Simulation summary

A Si atom (bonded to 4 C) of gaseous tetramethylsilane (SiMe4) (isolated molecule) was studied in PBEsol ΔSCF on r²SCAN+rVV10 geometries, where its Si 2p3/2 ionization potential (IP, relative to vacuum, aligned to one experimental line) equals 105.74 eV and its XPS chemical shift of Si 2p3/2 vs. Si bonded to 4 H in SiH4(g) equals -1.36 eV.
Within r²SCAN ΔSCF on r²SCAN+rVV10 geometries, a C atom (in C4H10Al; bonded to 2 H, C and Al) of reacted AlEt3 (split into C4H10Al (on Mo) and C2H5 (on Mo)) on pristine Mo(110) (coverage 0.89 per nm²) (remark: not checked against measurements; other products may be lower) is found to have a core-level C 1s binding-energy shift (relative to C bonded to 2 H, C and Al in gaseous AlEt3, after adding the adsorbate-free surface's work function) of -1.16 eV, an initial-state part of the C 1s shift (relative to C bonded to 2 H, C and Al in gaseous AlEt3, after adding the adsorbate-free surface's work function) of 0.87 eV and a final-state (screening) part of the C 1s shift (relative to C bonded to 2 H, C and Al in gaseous AlEt3, after adding the adsorbate-free surface's work function) of -2.03 eV.
The reaction Ru(EtCp)(dmpd) → C14H19Ru* + H* (by C-H scission; Ru(EtCp)(dmpd) = (2,4-dimethylpentadienyl)(ethylcyclopentadienyl)ruthenium) on bare W(110) surface (1.13 nm² cell, gas at 10 Pa) was studied in transition-state theory on rev-vdW-DF2//r²SCAN+rVV10 (remark: this method missed its lab check on sticking probabilities; crowded by its periodic images; from a constrained structure, not a true saddle; the adsorbed molecule has a nearly broken bond; with estimated vibrations), where its log10 of the forward rate constant from the adsorbed state (s⁻¹) at 250 °C equals -5.4.
The reaction C6H13S* + H2 → HexSH + H* at a full inhibitor layer of hexanethiol (bound by HexSH → C6H13S* + ½ H2; 5.7 per nm²) on bare Ru(0001) surface (1.57 nm² cell, gas at 10 Pa) was studied in transition-state theory on r²SCAN+rVV10 (remark: this method missed its lab check on layers' densities and losses; a higher saddle may lie on the way; a lower path may exist; the loss may only thin the layer), where its log10(r_net / s⁻¹) per site at 150 °C, competing reactions neglected equals -16.8, its log10(r_net / s⁻¹) per site at 250 °C, competing reactions neglected equals -11.8, its log10(r_net / s⁻¹) per site at 350 °C, competing reactions neglected equals -8.5 and its log10(r_net / s⁻¹) per site at 450 °C, competing reactions neglected equals -6.1.